Computed values

Q: What does DFT-r2SCAN give for tetragonal intermetallic Sc4TiPt5 (P4/mmm)?
A: The interband ε2 (0.5 eV) is 103, the interband ε2 (0.75 eV) is 34, the interband ε2 (1 eV) is 21, the interband ε2 (1.25 eV) is 14, the interband ε2 (1.5 eV) is 9.9 and the interband ε2 (2 eV) is 6.8.

Q: What does r2SCAN+U give for triclinic Cr3Ti(PO4)6 (P1)?
A: The field gradient Vzz (Ti) is 1.00 ×10²¹ V/m², the field gradient's asymmetry (Ti) is 0.37, the quadrupole coupling size (Ti) is 5.94 MHz and the highest NQR line (Ti) is 1.26 MHz.